Calculated properties

At the r2SCAN+rVV10 level, a fully strained (unrelaxed in-plane) epitaxial Nb layer on Ag(100) (remark: this method missed its lab check on wetting) shows a formation energy per atom of monolayer 1 relative to the unstrained bulk metal (negative = wetting) of 1.37 eV, a formation energy per atom of monolayer 2 relative to the unstrained bulk metal of -0.29 eV, a formation energy per atom of monolayer 3 relative to the unstrained bulk metal of 0.28 eV, an excess surface energy of the monolayer-covered substrate over the bare substrate, bulk-metal reference of 2.64 J/m2, a binding energy per atom of the first monolayer relative to free atoms (positive = bound) of 5.39 eV and a first-monolayer subsurface energy relative to the surface overlayer, per atom (negative if burial is favoured) of -0.65 eV.

At the r2SCAN on r2SCAN+rVV10 geometries level, a Cl atom (bonded to Nb; Cl-Nb 2.26 Å) of intact adsorbed NbCl5 on 2×1-reconstructed Si(100) slab with both atoms of every dimer singly H-terminated (0.85 nm⁻² coverage) shows a net Bader charge of the chlorine atom in the ground state of -0.44 e.

At the r2SCAN+rVV10 level, one Ir atom on free-standing pristine monolayer 1H-MoSe2 (remark: this method missed its lab check) shows an E_sheet + E_free atom − E_sheet+atom at the most stable site of 2.97 eV, a ΔETS for atom permeation, referenced to the gas-phase atom of -1.81 eV, a relative energy of the deepest site (zero: Ir atom in its bulk) of 4.61 eV and an energy relative to bulk Ir at the transition state for passing through of 5.77 eV.

At the HSE06-D3//r2SCAN+rVV10 level, CF2 adsorbed on bare monoclinic HfO2(-111) (coverage 0.76 per nm², reacted: split into CF (on Hf and O) and F (on Hf), 1 C-F bond opened) (remark: not checked against measurements; other products may be lower) shows a reactive adsorption energy relative to the gas-phase molecule (negative = exothermic) of -3.34 eV.

According to ωB97M-V//ωB97X-D3(BJ), the gas-phase dissociative electron attachment e⁻ + IrCp(C2H4)2 → Ir(C2H4)2 + Cp⁻ (remark: not checked against measurements) has a 0 K thermochemical threshold energy of 1.94 eV.

At the r²SCAN level, the B_Si–F_i complex in 4H-SiC (P6_3mc) (4H polytype, charge 0, Cs symmetry, local vibrational mode: the highest of 4) (remark: the structure may be metastable in r2SCAN; may lie within the host's longitudinal optical band) shows a Δω_harm (¹¹B→¹⁰B at defect B) of 2.4 cm-1.

According to RPBE//rev-vdW-DF2, ring opening of adsorbed cyclo[C(C)CCCHCHCH] to CCCHCHCHCC* on Ru(10-15) has an ETS − EIS, with the adsorbed reactant as initial state of 0.90 eV.

At the PBEsol ΔSCF on r2SCAN geometries level, the V_O–V_O complex in sapphire (Al2O3) (charge 0, atom: Al with 4 O at 1.87 to 2.06 Å, 1.7 Å from the defect) (remark: such values missed their lab check, which had only other elements) shows an Al 2p binding energy shift with respect to the pristine bulk of -0.78 eV.

According to r2SCAN+rVV10, a rutile TiO2 supercell (8 formula units) with 1 Sc substituting for Ti and 1 F for O (lowest-energy ordering found, stress-free Imm2 structure, ideal rutile setting with a ≤ b) (remark: this method missed its lab check; undoped rutile TiO2 comes out much too soft) has a wavenumber of the soft transverse optical phonon polarised along a of 98 cm-1, a soft-mode frequency along the b axis of 98 cm-1, a soft-mode frequency ωs in the c direction of 135 cm-1, an a-axis soft-mode contribution normalized to the a-axis ionic dielectric constant of 0.16, a relative weight of the soft mode in the phonon part of the permittivity (E ∥ b) of 0.16 and a soft-mode share of the c-axis lattice permittivity of 0.19.

At the CCSD(T)//ωB97X-D3(BJ) level, the dissociation of SiH2Br into SiHBr and H in the gas phase (remark: not checked against measurements) shows a BDE at 0 K of 2.48 eV.

According to HSE06 on r2SCAN geometries, a Ga atom (bonded to 4 O at 1.81 to 1.93 Å) in amorphous In-Ga-Zn oxide (In:Ga:Zn = 1:1:2) (defect-free, quenched sample 3) (remark: such values missed their lab check; a learned potential made the glass) has a ⁷¹Ga NMR quadrupolar coupling parameter C_Q of 20.6 MHz.

At the ωB97M-V//r2SCAN+rVV10 level, the etch step (*O)2Si(OH)2 + HF(g) → (*O)2SiF(OH) + H2O(g) (HF replacing OH) on OH-covered SiO2 (0001) surface (α-quartz model) with 9.7 silanediol-type hydroxyls per nm², counted as OH (1.44 nm^2 surface supercell) (remark: r2SCAN+rVV10 missed its lab check on barriers) shows an activation energy Ea, referenced to the adsorbed state of 1.12 eV, a transition-state energy relative to the separated reactants of 0.66 eV and a reverse activation barrier relative to the adsorbed products of 1.13 eV.

According to r2SCAN on r2SCAN+rVV10 geometries, a freestanding (011)-oriented Hf0.5Zr0.5O2 thin film 8 cation layers thick, cut from the ferroelectric orthorhombic Pca2_1 phase (polar axis c, Hf and Zr in alternate planes, with 1 × (O²⁻ added on the positive face and O²⁻ taken off on the negative face) per 37 Å² cell) (remark: not checked against measurements; it may have no barrier to the lower form; only metastable) has a vacuum-level shift on going from the negatively to the positively polarised face of 1.46 eV.

At the r2SCAN+rVV10 on r2SCAN geometries level, an added Ru atom in a-Y2Si2O7 (energetically preferred site of each cell, arithmetic mean over cells) (remark: not checked against measurements; a learned potential made the glass) shows a transition level (4+/3+) above Ev of 0.74 eV, a triple donor level (3+/2+) above Ev of 1.45 eV, a double donor level (2+/+) above Ev of 2.50 eV, a donor level (+/0) above Ev of 2.99 eV and an acceptor level (0/−) above Ev of 3.19 eV.

According to r2SCAN-D4//ωB97X-D3(BJ), gaseous CH3CCl3 (name: 1,1,1-trichloroethane) (remark: not checked against measurements) has an adiabatic ionisation energy (cation relaxes to weakly associated fragments) of 10.45 eV, an EA_ad (anion is a loosely bound fragment complex) of 1.09 eV and a VDE of the anion (dissociated into weakly bound fragments) of 3.53 eV.

According to harmonic transition-state theory on r2SCAN+rVV10//rev-vdW-DF2, the reaction BHN(CH3)2* → N(CH3)2* + BH* on Mo(321) (remark: the same calculation in rev-vdW-DF2 missed its lab check on barriers) has a log10(kf/s⁻¹) at 200 °C of 4.5, a log10(kf/s⁻¹) at 300 °C of 6.1, a log10(kf/s⁻¹) at 400 °C of 7.2 and a log₁₀(k_−1/s⁻¹), reverse step, per site with θ = 1 for each reacting adsorbate, T = 300 °C of 2.5.

At the ωB97M-V//ωB97X-D3(BJ) level, gaseous V(NEtMe) (name: (ethylmethylamido)vanadium) shows a spin multiplicity of the ground state of 5.

According to ωB97M-V//ωB97X-D3(BJ), the RuCl2(NH2)⁺ + Cl dissociation pathway of isolated RuCl3(NH2)⁺ (remark: not checked against measurements) has a reaction energy for dissociation at 0 K of 2.22 eV.

At the PBEsol ΔSCF on r2SCAN+rVV10 geometries level, an S atom (in C2H5S; bonded to C, and to Ga of the surface; accepting an H bond from O) of the adsorbed product of the step OH* + EtSH → SEt* + H2O on hydroxylated β-Ga2O3(010), with 5.8 terminal OH and 5.8 bridging OH per nm² (coverage 0.73 per nm²) (remark: its lab check passed, but had no case like this; the product may have lower forms) shows a S 2p3/2 BE (vs. E_vac of the adsorbate-free surface, one-point calibration to experiment) of 166.90 eV.

According to r²SCAN, cubic Al2 Pt1 (Fm-3m) (fluorite structure, uniaxial tension along [111], all other stress components relaxed) (remark: past the first instability in r2SCAN) has an ε_trans along [1-10] at ε_axial = +17.5% of -5.9 %, an ε_trans along [1-10] at ε_axial = +20% of -6.7 %, an ε_trans along [1-10] at ε_axial = +22.5% of -7.3 %, an ε_trans along [1-10] at ε_axial = +25% of -7.8 %, an ε_trans along [1-10] at ε_axial = +27.5% of -8.2 % and an ε_trans along [1-10] at ε_axial = +30% of -8.5 %.

At the ωB97M-V//ωB97X-D3(BJ) level, the gas-phase dissociative electron attachment e⁻ + Ga(iPr)3 → Ga(iPr)2⁻ + iPr (remark: not checked against measurements) shows a 0 K thermochemical threshold energy of 1.63 eV.

According to LDA, a superlattice of alternating (111) layers of rock-salt MgO and CaO (alternating 1 and 1 cation layers, zero stress, space group R-3m, pseudocubic axes with a ≤ b ≤ c) (remark: the same calculation in r2SCAN+rVV10 missed its lab check) has a wavenumber of the soft transverse optical phonon polarised along a of 336 cm-1, a soft-mode frequency along the b axis of 336 cm-1, a soft-mode frequency ωs in the c direction of 336 cm-1, an a-axis soft-mode contribution normalized to the a-axis ionic dielectric constant of 0.67, a relative weight of the soft mode in the phonon part of the permittivity (E ∥ b) of 0.67 and a soft-mode share of the c-axis lattice permittivity of 0.67.

According to HSE06 on r2SCAN geometries, P42/mnm SnO2 with [Sb_Sn] = 1.7×10²¹ cm⁻³ (6.25% of Sn sites) (periodic neutral impurities, r2SCAN lattice of the undoped host, spin-orbit coupling neglected) (remark: this method missed its lab check) has a theoretical ΔEg (undoped host, same electron density, jellium background) of -0.156 eV, an absorption-edge upshift ΔE (undoped host + jellium, same electron concentration n) of 1.752 eV, an electron effective mass from the plasma frequency (undoped host in jellium, same n) of 0.418 m₀ and a bare free-carrier plasmon energy of the impurity-free host with the same number of added electrons in jellium of 2.38 eV.

According to optB88-vdW//rev-vdW-DF2, a CH3CH2CH2CH3 surface species on C54-TiSi2(131) with Si and Ti in the outermost layer (axis lengths a < b < c) (remark: the same calculation in rev-vdW-DF2 missed its lab check) has an adsorption energy E_ads (negative = bound) of -0.82 eV and a formation energy with CH4(g) and H2(g) as reference states of 1.14 eV.